DFT results

Task: estimate the PBEsol result for tungsten sulfide (WS₃) (space group P4/ncc).
Answer: compression modulus 30 GPa

Q: What does PET-OMAD-S (machine-learned potential) give for wurtzite GaAs (space group P6₃mc)?
A: The compression modulus is 65 GPa.
In experiments on GaAs (zincblende, F-43m), the bulk modulus is 77 GPa.

Task: estimate the PET-MAD-S 1.6 (machine-learned potential) result for BaAlS₂F (space group P4/mmm).
Answer: compression modulus 82 GPa

Task: estimate the PET-MAD-S 1.6+D3(BJ) (machine-learned potential) result for Rb₅PBr₂ (space group P4/mmm).
Answer: compression modulus 8 GPa